Within DFT (PBEsol), La2AsTe (No. 123) (at the lattice parameters of La2AsSe) (remark: without LO-TO splitting) is found to have an ω_max(Γ) of 210 cm⁻¹.
HfPtNiZn (F-43m) (+2% biaxial strain in the (111) plane) was studied in DFT (PBEsol), where its lowest q = 0 optical phonon frequency ν_opt (minus sign if imaginary) equals 92.80 cm⁻¹.
NiMoTiHf (No. 99) (at the lattice parameters of HfTiMoPd) was studied in DFT (r2SCAN), where its mean NN distance equals 2.762 Å and its ⟨d⟩ from the Ni site to its 14 NNs equals 2.986 Å.
Within DFT (r2SCAN), AlPS2TeSe (P1) (1 + 1 superlattice) is found to have a low-frequency dielectric constant of 8.2.
Ta2Ru6Al3Zn (I4mm) was studied in MACE-MPA-0 (machine-learned potential), where its average volume per atom equals 14.5 Å³/atom.
AlGa5N4As2 (No. 156) was studied in BEEF-vdW, where its formation energy per atom equals -0.19 eV per atom.
AlIn4P4As (No. 44) ((010) biaxial strain, ε = -1.5%) was studied in hybrid DFT (HSE06), where its average volume per atom equals 24.6 Å³/atom.
Within HISS, B20 CoSi (P213) (-1.5% uniaxial strain along [111]) is found to have an average volume per atom of 10.1 Å³/atom.